optB88-vdW//rev-vdW-DF2 predicts that CHCHCHCHCCH* → CHCHCHCCH* + CH* on Al-terminated θ-CuAl2(001) (remark: the same calculation in rev-vdW-DF2 missed its lab check; the surface itself rearranges) has an activation barrier from the adsorbed reactant of 1.16 eV.
rev-vdW-DF2 predicts that Br loss from TaBr2* to give TaBr* and Br* on the N-terminated (10-11) facet of epsilon-TaN (remark: this method missed its lab check) has an activation barrier from the adsorbed reactant of 0.02 eV.
r²SCAN+rVV10//rev-vdW-DF2 gives CHCHCHCCH* → CHCHCH* + CHC* on Si-terminated NiSi2(111) (remark: the same calculation in rev-vdW-DF2 missed its lab check) an activation barrier from the adsorbed reactant of 1.34 eV.
r²SCAN+rVV10//rev-vdW-DF2 gives the elementary step CH3CH(CH3)NCCHN* → CH3C(CH3)NCCHN* + H* at the Co/Si-terminated (100) surface of CoSi (remark: the same calculation in rev-vdW-DF2 missed its lab check; the slab's lower magnetic state isn't used) an activation barrier from the adsorbed reactant of 0.98 eV.
rev-vdW-DF2 predicts that the SiH3CH2CHCH2* → CH2CHCH2* + SiH3* reaction on silicon-terminated PtSi(011) (axes b < a < c) (remark: this method missed its lab check) has an activation barrier from the adsorbed reactant of 1.03 eV and an energy of the transition state relative to the gas-phase reactant of -0.67 eV.
optB88-vdW//rev-vdW-DF2 predicts that the reaction NH3* → NH2* + H* on Ru(0001) precovered with 7.9 O per nm² (1.02 nm² cell) (remark: the same calculation in rev-vdW-DF2 missed its lab check on clean surfaces' barriers) has an activation barrier from the adsorbed reactant of 1.84 eV, a reverse activation barrier from the separately adsorbed products of 0.97 eV, an energy of the transition state relative to the gas-phase reactant of 0.40 eV and an energy of the transition state less that on the clean surface, both relative to the gas of 0.30 eV.
optB88-vdW//rev-vdW-DF2 gives the loss of one H atom from adsorbed CH3NHCH to the Ir(111) surface, leaving CH3NHC* and H* (remark: the same calculation in rev-vdW-DF2 missed its lab check) an activation barrier from the adsorbed reactant of 0.86 eV.
RPBE//rev-vdW-DF2 predicts that the reaction Al(CH2CHCH2)(N(CH3)2)2* → Al(N(CH3)2)2* + CH2CHCH2* on Al/Ir-terminated IrAl(110) has an activation barrier from the adsorbed reactant of 0.62 eV and an energy of the transition state relative to the gas-phase reactant of -0.84 eV.
optB88-vdW//rev-vdW-DF2 gives the dissociation of C2H4* into CH2CH* and H* on the Si-terminated TiSi(210) surface (lattice parameters b < c < a) (remark: the same calculation in rev-vdW-DF2 missed its lab check) an activation barrier from the adsorbed reactant of 0.84 eV and an energy of the transition state relative to the gas-phase reactant of 0.12 eV.
r²SCAN+rVV10//rev-vdW-DF2 predicts that Si3H8* → SiH3SiH2* + SiH3* on Si-terminated TaSi2(10-12) (remark: the same calculation in rev-vdW-DF2 missed its lab check; the barrier may be too low, as DFT didn't follow the whole path; it probably has a faster way to split; an earlier saddle may be higher; the top lies below the separated reactants or products) has an activation barrier from the adsorbed reactant of -0.16 eV and an energy of the transition state relative to the gas-phase reactant of -1.38 eV.
RPBE//rev-vdW-DF2 predicts that CHCCCCH(ads) → CHCCC(ads) + CH(ads) on Mo(110) has an activation barrier from the adsorbed reactant of 0.52 eV.
RPBE//rev-vdW-DF2 predicts that the reaction Mo(N(CH3)2)3N* → Mo(N(CH3)2)2N* + N(CH3)2* on Mo/N-terminated β-Mo2N(001) has an activation barrier from the adsorbed reactant of 0.57 eV.
r²SCAN+rVV10//rev-vdW-DF2 predicts that the loss of one N atom from adsorbed NH2N to the Cu(111) surface, leaving NH2* and N* (remark: the same calculation in rev-vdW-DF2 missed its lab check) has an activation barrier from the adsorbed reactant of 1.27 eV.
optB88-vdW//rev-vdW-DF2 predicts that the loss of one H atom from adsorbed CH2CHCH2 to the Co(0001) surface, leaving CH2CHCH* and H* (remark: the same calculation in rev-vdW-DF2 missed its lab check) has an activation barrier from the adsorbed reactant of 0.55 eV.
rev-vdW-DF2 gives SiICH2CHCH2* dissociation to SiCH2CHCH2* + I* on Ni-terminated δ-Ni2Si(100) (cell axes ordered b < a < c) (remark: this method missed its lab check) an activation barrier from the adsorbed reactant of 0.06 eV.
optB88-vdW//rev-vdW-DF2 gives the step Al(acac)I2_ad → Al(acac)I_ad + I_ad on the Al/Sc-terminated Al3Sc(111) slab (acac: acetylacetonate) (remark: the same calculation in rev-vdW-DF2 missed its lab check) an activation barrier from the adsorbed reactant of 0.16 eV and an energy of the transition state relative to the gas-phase reactant of -2.28 eV.
RPBE//rev-vdW-DF2 predicts that the reaction Al(N(CH3)2)3Cl* → Al(N(CH3)2)2Cl* + N(CH3)2* on Al-terminated RuAl(100) has an activation barrier from the adsorbed reactant of 0.61 eV.
rev-vdW-DF2 predicts that the loss of one O atom from adsorbed HCOOH to the Ni(111) surface, leaving CHOH* and O* (remark: this method missed its lab check) has an activation barrier from the adsorbed reactant of 1.05 eV and an energy of the transition state relative to the gas-phase reactant of 0.39 eV.
r²SCAN+rVV10//rev-vdW-DF2 gives the reaction AlCpCl2* → AlCl2* + (Cp)* on Al/Ni-terminated NiAl(110) (remark: the same calculation in rev-vdW-DF2 missed its lab check; the top lies below the separated reactants or products) an activation barrier from the adsorbed reactant of -0.01 eV and an energy of the transition state relative to the gas-phase reactant of -1.70 eV.
RPBE//rev-vdW-DF2 gives the reaction CH3CHCH* → CH3CCH* + H* on Si-terminated CoSi2(111) an activation barrier from the adsorbed reactant of 1.04 eV.
rev-vdW-DF2 gives the reaction TiCp2* → Ti(cyclo[CCHCHCHCH])(Cp)* + H* on N/Ti-terminated TiN(100) (remark: this method missed its lab check) an activation barrier from the adsorbed reactant of 0.71 eV.
r²SCAN+rVV10//rev-vdW-DF2 gives the reaction chain-C6* → CCCC* + C2* on Al/Rh-terminated RhAl(110) (chain-C6: a chain of bare carbon atoms) (remark: the same calculation in rev-vdW-DF2 missed its lab check) an activation barrier from the adsorbed reactant of 1.81 eV.
r²SCAN+rVV10//rev-vdW-DF2 predicts that the reaction ring-C6* → chain-C6* on Si-terminated tetragonal MoSi2(112) (chain-C6: a chain of bare carbon atoms, ring-C6: a ring of bare carbon atoms) (remark: the same calculation in rev-vdW-DF2 missed its lab check; a pose that displaces a surface atom is lower; the surface itself rearranges) has an activation barrier from the adsorbed reactant of 1.00 eV.
rev-vdW-DF2 predicts that the reaction W(OH)* → W* + OH* on Si-terminated tetragonal WSi2(112) (remark: this method missed its lab check) has an activation barrier from the adsorbed reactant of 1.78 eV.
RPBE//rev-vdW-DF2 gives CH3C(C)CH3(ads) → CH3C(C)CH2(ads) + H(ads) on Al-terminated γ-TiAl(110) an activation barrier from the adsorbed reactant of 1.19 eV.
r²SCAN+rVV10//rev-vdW-DF2 gives AlH(CH3O)* → AlH* + CH3O* on Al-terminated Al3Ta(110) (remark: the same calculation in rev-vdW-DF2 missed its lab check; the saddle has no imaginary mode on a rigid slab; the top lies below the separated reactants or products) an activation barrier from the adsorbed reactant of 0.60 eV.
r²SCAN+rVV10//rev-vdW-DF2 predicts that Nb(CH3NCH2)* → Nb* + CH3NCH2* on the Si-terminated (10-12) surface of NbSi2 (remark: the same calculation in rev-vdW-DF2 missed its lab check; the surface itself rearranges) has an activation barrier from the adsorbed reactant of 1.23 eV.
r²SCAN+rVV10//rev-vdW-DF2 predicts that the elementary step CH2C* → CH2* + C* on the Si termination of MnP-type RhSi(011) in the b < a < c cell setting (remark: the same calculation in rev-vdW-DF2 missed its lab check) has an activation barrier from the adsorbed reactant of 2.27 eV.
r²SCAN+rVV10//rev-vdW-DF2 gives HCHO* dissociation to CH2* + O* on Si-terminated IrSi(011) (cell axes ordered b < a < c) (remark: the same calculation in rev-vdW-DF2 missed its lab check) an activation barrier from the adsorbed reactant of 1.35 eV and an energy of the transition state relative to the gas-phase reactant of -0.82 eV.
rev-vdW-DF2 gives the elementary step Co(PF3)3* → Co(PF3)2* + PF3* on CoAl(110) with mixed Al/Co termination (remark: this method missed its lab check; the program warned about an electronic state; the barrier may be far too high, as the path may not begin at the reactant's lowest pose; only an estimate, as no saddle converged) an activation barrier from the adsorbed reactant of 0.36 eV.
rev-vdW-DF2 gives dissociation of adsorbed SiH2Cl into SiHCl* and H* on Si-terminated Mo5Si3(110) (remark: this method missed its lab check) an activation barrier from the adsorbed reactant of 0.76 eV.
rev-vdW-DF2 predicts that the reaction SiBrCl* → SiCl* + Br* on Si/Ti-terminated C54-TiSi2(131) (axes a < b < c) (remark: this method missed its lab check; further bonds break past the saddle) has an activation barrier from the adsorbed reactant of 0.00 eV.